hexagonal Pt$_{3}$Sn in P6$_{3}$/mmc was studied in r2SCAN, where its modulus of rigidity equals 52 GPa and its Young's modulus (Y) equals 146 GPa.
hexagonal Y$_{7}$Ga$_{16}$Sb in P6/mmm was studied in r2SCAN, where its modulus of rigidity equals 51 GPa and its Young's modulus (Y) equals 125 GPa.
orthorhombic PbSc$_{2}$S$_{4}$ in Cmcm was studied in r2SCAN, where its modulus of rigidity equals 36 GPa and its Young's modulus (Y) equals 92 GPa.
Within r2SCAN, rhombohedral BiTe in R$\bar{3}$m is found to have a modulus of rigidity of 10 GPa and a Young's modulus (Y) of 26 GPa.
orthorhombic Rb$_{3}$BAs$_{2}$ in Immm was studied in r2SCAN+rVV10, where its modulus of rigidity equals 7 GPa and its Young's modulus (Y) equals 18 GPa.
Within r2SCAN, orthorhombic TbMg$_{2}$Ni in Cmcm is found to have a modulus of rigidity of 28 GPa and a Young's modulus (Y) of 72 GPa.
Within r2SCAN, orthorhombic Zr$_{3}$Ru$_{2}$OsB$_{3}$ in Amm2 is found to have a modulus of rigidity of 150 GPa and a Young's modulus (Y) of 372 GPa.
Within r2SCAN, Ta5Os8Ir27 in P-6m2 is found to have a modulus of rigidity of 218 GPa and a Young's modulus (Y) of 545 GPa.
Within r2SCAN, trigonal AlSiCN in P3m1 is found to have a modulus of rigidity of 161 GPa and a Young's modulus (Y) of 387 GPa.
orthorhombic Nb$_{2}$S in Fmm2 was studied in r2SCAN+D4, where its modulus of rigidity equals 99 GPa and its Young's modulus (Y) equals 252 GPa.
rhombohedral MgGa$_{2}$N$_{2}$ in R$\bar{3}$m was studied in r2SCAN, where its modulus of rigidity equals 108 GPa and its Young's modulus (Y) equals 262 GPa.
Within r2SCAN+rVV10, Al2TaSbO8 in Imm2 is found to have a modulus of rigidity of 131 GPa and a Young's modulus (Y) of 330 GPa.